Calculated properties

Task: estimate the r2SCAN meta-GGA result for Ba$_{3}$Al$_{2}$Ge$_{4}$ (C2/m).
Answer: mean interband ε2 from 800 to 2500 nm 9.3

Q: What does r2SCAN meta-GGA give for TiAs$_{2}$ (I4/mcm)?
A: The mean interband ε2 from 800 to 2500 nm is 20.

Q: What does r2SCAN meta-GGA give for CaNi$_{3}$B$_{2}$ (P6$_{4}$22)?
A: The mean interband ε2 from 800 to 2500 nm is 39.

Q: What does r2SCAN meta-GGA give for VWSi$_{4}$ (C2/m)?
A: The mean interband ε2 from 800 to 2500 nm is 13.